DFT results

With HSE06-D3(BJ)//r²SCAN+rVV10, we obtain for the etch step (*Si)2(*SiH)SiH + Br(g) → (*Si)2(*SiH)Si• + HBr(g) (Br• taking H) on Si(100)-(2×1):H with one H per dimer atom (periodic slab with a lateral area of 1.18 nm²) (remark: its k-points omit Γ, so the gap may be too wide; the saddle may be that of another motion) a calculated thin-slab energy gap at the reaction saddle point, taking surface states into account of 1.27 eV.
Calculations on the reaction B-O-H* + InMe3 → B-O-InMe2* + CH4 (next cycle's ligand exchange; following O-H* + BCl3 → O-BCl2* + HCl and then O-BCl2* + H2O → O-BCl(OH)* + HCl and then O-BCl(OH)* + H2O → O-B(OH)2* + HCl; the grafted B is bonded to one O of the surface) on α-cristobalite SiO2(101) surface with 4.9 single silanol groups/nm² (periodic cell with a 1.63 nm² cross section) with HSE06-D3(BJ)//r²SCAN+rVV10 (remark: other bonds change too) yield a calculated HOMO–LUMO gap of the thin slab after reaction (including surface states, any gaseous by-product removed) of 6.04 eV, an E_HOMO (slab, vs. vacuum, after reaction, any gas product removed) of -7.32 eV and a lowest unoccupied eigenvalue of the final-state slab (E_vac = 0, any gas-phase product removed) of -1.29 eV.
With HSE06-D3(BJ)//r²SCAN+rVV10, we obtain for the etch step (*Ge)Ge(OH)3 + HF(g) → *GeH + GeF(OH)3(g) (HF breaking the last Ge-Ge back bond; once the site has reacted with 2 H2O) on slab of Ge(111) whose top-layer atoms are each capped with one H (periodic slab with a lateral area of 1.25 nm²) (remark: its k-points omit Γ, so the gap may be too wide) a calculated electronic band gap of the thin slab prior to the step, with surface states included of 1.86 eV, a highest occupied orbital energy of the initial slab on the absolute vacuum scale of -4.92 eV, an E_LUMO (slab, before reaction, vs. vacuum) of -3.06 eV and a calculated thin-slab energy gap at the reaction saddle point, taking surface states into account of 1.57 eV.
With HSE06-D3(BJ)//r²SCAN+rVV10, we obtain for the reaction SnH2* → SnH* + H* (decomposition of an adsorbed fragment; the group's H moves to a surface Ge atom that is bonded to its site) bridging neighbouring atoms of two dimers in one row (Ge and Ge) on otherwise clean Si(001)-2×1 with a top layer of Ge (periodic cell with a 2.36 nm² cross section) (remark: its k-points omit Γ, so the gap may be too wide; the reference surface relaxed to a lower form) a calculated thin-slab band gap with surface states for the starting surface of 1.14 eV, a top of the slab's occupied states referenced to vacuum before the step of -5.30 eV, a pre-reaction slab LUMO (vs. vacuum) of -4.16 eV, a calculated E_LUMO − E_HOMO of the thin slab in the TS configuration (surface states counted) of 1.24 eV and a calculated energy gap of the thin slab including surface states with the products bound to the surface of 1.09 eV.
With HSE06-D3(BJ)//r²SCAN+rVV10, we obtain for the etch step (*N)2(*NH)SiF + HF(g) + NH3(g) → (*N)(*NH)SiF2 + *NH + NH3(g) (HF breaking the Si-N back bond (to *N), with NH3 as the proton's relay) on amorphous Si3N4 with 4.3 NH2 and 4.3 NH per nm² (at the Si that starts bonded to F at 1.61, N at 1.70, N at 1.78 and N at 1.82 Å, whose 1.78 Å bond breaks, 1.16 nm² cell) (remark: one patch of a glass that a learned potential made; one site of one small amorphous model; the surface is metastable, as it has a lower form) a calculated electronic band gap of the thin slab prior to the step, with surface states included of 4.55 eV, a highest occupied orbital energy of the initial slab on the absolute vacuum scale of -5.40 eV and an E_LUMO (slab, before reaction, vs. vacuum) of -0.85 eV.